{"formula": "PtPd3Au2", "sg": "P4/mmm", "xc": "EAM (force field)", "remark": "without LO-TO splitting", "ω_max(Γ) [cm^-1]": 177}
{"formula": "BaCaSn", "case": "(001)-oriented film, ~10 Å thick, outermost Ba replaced by Mg", "xc": "DFT-PBEsol", "electron affinity [eV]": 3.15}
{"formula": "Bi2Ge3O9", "sg": "P63/m", "case": "indium at the germanium position, 1 of 6 replaced", "xc": "DFT-HSE06", "calculated widest gap in the density of states around E_F [eV]": 4.188, "calculated electronic gap between occupied and empty levels [eV]": 0.000}
{"formula": "ZrTiCoPd(110) slab", "sg": "P4mm", "case": "t_film = 8.3 Å", "xc": "EAM (force field)", "surface energy σ [J m-2]": 1.69}
{"formula": "Ti3Fe2Pd(110) slab", "sg": "P4/mmm", "case": "t_film = 4.1 Å", "xc": "DFT-HSE06", "vacuum work function [eV]": 4.18}
{"formula": "NbVGe2Sb2", "sg": "P4mm", "case": "Sc substituting for Nb, 1 in 4", "xc": "MS-PBEl", "average DOS within approximately ±0.4 eV of the Fermi level [states/eV per atom]": 0.344}
{"formula": "FeCoTe4", "sg": "P2/m", "xc": "DFT-r2SCAN", "calculated band gap E_g [eV]": 0.00}
{"formula": "LiTlCl4", "sg": "C2/m", "case": "two-dimensional structure, N = 2 layers", "xc": "optB86b-vdW", "calculated band gap E_g [eV]": 2.35}
{"formula": "NaBC(11-20) slab", "sg": "P63/mmc", "case": "t_film = 5.6 Å", "xc": "optB88-vdW", "valence band maximum below the vacuum level [eV]": 2.79}
{"formula": "Cs2TeO2F4", "sg": "C2/m", "xc": "SevenNet-l3i5 (machine-learned potential)", "G_VRH [GPa]": 4.34, "modulus of elasticity (Hill average) [GPa]": 11.70, "Poisson's ratio (Voigt–Reuss–Hill average)": 0.348, "polycrystalline P-wave velocity [km/s]": 2.072, "transverse wave speed c_T in a polycrystalline solid [km/s]": 1.000, "Debye temperature derived from elastic moduli [K]": 120.7}
{"formula": "In2Te(001) slab", "sg": "C2/m", "case": "t_film = 18.5 Å", "xc": "DFT-PBEsol", "calculated band gap E_g [eV]": 0.00}
{"formula": "NaBH4", "sg": "P42/nmc", "case": "(110) surface, 9.0 Å film", "xc": "DFT-r2SCAN", "valence band maximum below the vacuum level [eV]": 7.34}
{"formula": "Ta3Ni2", "sg": "I4/mmm", "xc": "SevenNet-0 (machine-learned potential)", "G_VRH [GPa]": 39.87, "modulus of elasticity (Hill average) [GPa]": 112.7, "C11 [GPa]": 276.9, "C12 [GPa]": 231.0, "C13 [GPa]": 194.9, "C33 [GPa]": 216.3}
{"formula": "Ti2Ni2Al", "sg": "P4/mbm", "case": "cobalt at the nickel position, 1 of 12 replaced", "xc": "r2SCAN+rVV10", "average DOS within approximately ±0.4 eV of the Fermi level [states/eV per atom]": 0.617}
{"formula": "SrCaAl4O8", "sg": "Imm2", "case": "neutral O vacancy (site 2 of 3), 42-atom cell", "xc": "DFT-PBEsol", "calculated widest gap in the density of states around E_F [eV]": 2.819, "calculated electronic gap between occupied and empty levels [eV]": 2.819}
{"formula": "Ti2Ag", "sg": "I4/mmm", "case": "Cu substituting for Ti, 1 in 18", "xc": "PET-OMat-S (machine-learned potential)", "substitution energy [eV]": 0.69}
{"formula": "MgScAu4Al2", "sg": "R-3m", "case": "neutral gold-on-aluminum antisite, periodic cell with 32 atoms", "xc": "mTASK", "average DOS within approximately ±0.4 eV of the Fermi level [states/eV per atom]": 0.343}
{"formula": "MgCd3S4", "sg": "P3m1", "case": "beryllium at the magnesium position, 1 of 4 replaced", "xc": "RS-DDH", "calculated widest gap in the density of states around E_F [eV]": 2.744, "calculated electronic gap between occupied and empty levels [eV]": 2.744}
{"formula": "MgY2F8(001) slab", "sg": "C2/m", "case": "t_film = 12.9 Å", "xc": "SCAN", "valence band maximum below the vacuum level [eV]": 8.36}
{"formula": "Cs2GeBr6", "sg": "Fm-3m", "case": "neutral bromine-on-germanium antisite, periodic cell with 36 atoms", "xc": "DFT-PBEsol", "remark": "doubtful", "calculated widest gap in the density of states around E_F [eV]": 0.319}
{"formula": "Zr8N2O", "sg": "C2/m", "case": "neutral nitrogen vacancy, periodic cell with 33 atoms", "xc": "r2SCAN+SOC", "average DOS within approximately ±0.4 eV of the Fermi level [states/eV per atom]": 0.648}
{"formula": "HfZr3Ru4Co16", "sg": "P-43m", "xc": "DFT-r2SCAN", "net magnetization [Bohr magnetons per atom]": 1.28}
{"formula": "Ni4Cu3Al", "sg": "Pmm2", "case": "Hg substituting for Al, 1 in 4", "xc": "SOGGA", "average DOS within approximately ±0.4 eV of the Fermi level [states/eV per atom]": 0.859}
{"formula": "FeCu8", "sg": "I4/mmm", "case": "(001) surface, 5.3 Å film", "xc": "DFT-HSE06", "remark": "not the ground state; doubtful: it includes the strain energy of another functional's geometry", "surface energy σ [J m-2]": 1.39}